Simulation summary

formula  system  functional  remark  result
Co at the Σ5 (210)[001] symmetric tilt grain boundary in fcc Rh  substituting for Rh, 1.24 solute atoms per nm²  r2SCAN + Landauer transport  this method missed its lab check on pure metals' clean boundaries; what a magnetic solute adds depends strongly on the functional; may not be converged  spin-resolved specific resistance (spin up) 0.712 fΩ m²; specific resistance for spin-down electrons 0.695 fΩ m²
F on O's site in amorphous InGaZnO4  at an O site originally bonded to Ga at 1.89 Å, Ga at 1.89 Å, In at 2.20 Å  HSE06 (relaxed in HSE06)  a learned potential made the glass; not checked against measurements; one site in one model  reaction energy ΔE for V_O (charge 0) + ½F2 → filled site (charge +1) with EF at the conduction band minimum (negative if favourable) -4.64 eV; reaction energy ΔE for V_O (charge +2) + ½F2 → filled site (charge +1) with EF at the conduction band minimum (negative if favourable) -3.95 eV